{"compound": "olshanskyite (Ca2[B3O3(OH)6](OH)·3H2O)", "method": "HSE06", "calculated bandgap energy [eV]": 7.08}
{"compound": "K2PuI4Br2", "space_group": "C2/m", "method": "r²SCAN+rVV10 shifted to the HSE06 gap", "index of refraction at 589 nm for light polarized 51° from the c-axis": 1.99, "refractive index n at 13° from [100] (λ = 589 nm)": 2.20, "b-axis refractive index at 589 nm": 2.50}
{"compound": "UNi4Sn", "space_group": "F-43m", "method": "r²SCAN", "average atomic basin volume of uranium from Bader analysis [Å3]": 18.6, "average atomic basin volume of nickel from Bader analysis [Å3]": 12.4, "average atomic basin volume of tin from Bader analysis [Å3]": 18.0}
{"compound": "Fr3RbF4", "space_group": "Cmmm", "method": "r²SCAN", "average atomic basin volume of francium from Bader analysis [Å3]": 39.6, "average atomic basin volume of rubidium from Bader analysis [Å3]": 28.1, "average atomic basin volume of fluorine from Bader analysis [Å3]": 18.4}
{"compound": "K3Ac3SnS8", "space_group": "R-3m", "system": "119Sn Mössbauer spectroscopy", "method": "r²SCAN+rVV10", "isomer shift (IS) at the Sn site relative to CaSnO3 or SnO2 [mm/s]": 1.11, "Sn Mössbauer ΔEQ [mm/s]": 0.06, "Vzz(Sn) [×10²¹ V/m²]": -0.78, "Sn quadrupolar asymmetry parameter ηQ": 0.00}
{"compound": "CaCu3Fe2Sb2O12", "space_group": "Pn-3", "method": "r²SCAN+U shifted to the HSE06 gap", "static refractive index n(0)": 2.17, "electronic part of the relative permittivity (εel)": 4.73, "index of refraction at 589 nm": 2.27, "V-number": 14, "threshold energy for direct absorption of 1 per micrometer [eV]": 3.32, "calculated absorption onset energy minus bandgap [eV]": 0.12}
{"compound": "CePuCl6", "space_group": "P-6", "method": "r²SCAN+U", "V/N [A^3/atom]": 26.0}
{"compound": "Sr4La2Sb3O2", "space_group": "I4/mmm", "system": "121Sb Mössbauer spectrum", "method": "r²SCAN+rVV10", "mean isomer shift δ with respect to InSb [mm/s]": 1.61}
{"compound": "Fe3InSnS2", "space_group": "R-3m", "method": "r²SCAN", "Re(ε) at 633 nm": 2.4, "imaginary permittivity ε″ at 633 nm": 11}
{"compound": "PbZnBP2O9", "space_group": "P-1", "method": "r²SCAN", "stiffness coefficient c44 [GPa]": 51.3, "stiffness coefficient c55 [GPa]": 30.0, "stiffness coefficient c66 [GPa]": 25.3, "stiffness coefficient c14 [GPa]": -1.3, "stiffness coefficient c15 [GPa]": -0.3, "stiffness coefficient c16 [GPa]": 3.6}
{"compound": "Ca3Mg4Si4", "space_group": "Immm", "method": "r²SCAN", "V/N [A^3/atom]": 21.9}
{"compound": "NiPd2Sb4", "space_group": "C2/m", "method": "r²SCAN", "V/N [A^3/atom]": 20.9}